AlPS4 (I-4, no. 82) by r2SCAN+rVV10 → calculated band gap 2.62 eV
HfW2B4 (Immm) by GGA-PBEsol → formation energy -0.67 eV/atom
CsHgCl (P4/nmm, no. 129) by HSE → magnetic moment 0.00 μB/atom
Sn2TeSe3 (C2/m, no. 12) by r2SCAN+rVV10 → calculated Kane energy of the transition across the least direct gap 0.13 eV, calculated height of the onset of absorption above the band gap 0.42 eV
SmMnSbO (P4/nmm, no. 129) by r2SCAN, averaged at 300 K → mean hole mass 0.51 mₑ
Tl4Ba3S5 (P-3m1) by r2SCAN+rVV10 → hole mass in the heaviest direction 8.61 mₑ, holes' distance to the next band at their edge 1.26 eV, electrons' least distance to the next band, among the states near their edge 0.09 eV, holes' least distance to the next band, among the states near their edge 0.98 eV, mean mass of the heavier carrier 0.86 mₑ
CeCr2B6 (Immm) by r²SCAN → density 6.19 g/cm³, energy above competing phases -26 meV/atom, cohesive energy 5.93 eV/atom, states at Fermi level 0.32 per eV per atom
PbTeO3 (R3m) by HSE → magnetic moment 0.00 μB/atom
Ba5Ga2Se8 (Cmce, no. 64) by r²SCAN → electronic permittivity 5.69
AgPbI3 (R3c), temperature: 300 by PET-OMAD, anharmonic (SCPH), static frequency at 300 K (on a structure that the potential relaxed and DFT didn't) → static frequency of the lowest optical mode at Γ at 300 K by SCPH in a learned potential 20 cm⁻¹
PbGeO3 (R-3, no. 148) by r2SCAN+rVV10 → density 7.25 g/cm³, energy above competing phases -17 meV/atom, cohesive energy 4.83 eV/atom [experimental value: PbGeO3 (phase not stated): density 6.54 g/cm³ (single crystal)]
Rb2Pd3S4 (Fddd, no. 70) by HSE → volume 25.5 Å³/atom